First-principles data

Compound	Symmetry	Functional	Result
Sb2SnSr5	Cmcm	HSEsol	heat of formation -1.0 eV per atom
CuIn2Na3S8Sc2	P2/m	r2SCAN+rVV10	bulk modulus 61 GPa